Computed values

Task: estimate the DFT-r2SCAN result for near-interface C interstitial in Si₄O₅N₂/Si(001) (0.7 Å into the Si from interface 2, bonded to 1 H + 3 Si at charge +2, bonded to 3 Si at charge -2) (remark: one site in one model; one charge is only metastable; includes a wider rearrangement of the stack; its rebonding leaves an atom further out short of a bond; not converged with the cell's size; the same calculation in HSE06 missed its lab check).
Answer: defect level (-1/-2) above EV of silicon 1.21 eV